Simulation summary

With r²SCAN+rVV10, we obtain for the etch step *OH + *OH → *O + H2O(g) (H2O forming from OH and a neighbouring OH; once the site has reacted with 2 HF) on pristine MgO(100) (1.41 nm² cell) (remark: not checked against measurements; a higher saddle may lie on the way; the initial surface may have a lower form; the saddle covers only a later part of the step; the saddle covers only part of the step) a backward activation energy E_a,b (adsorbed products as reference) of 0.61 eV.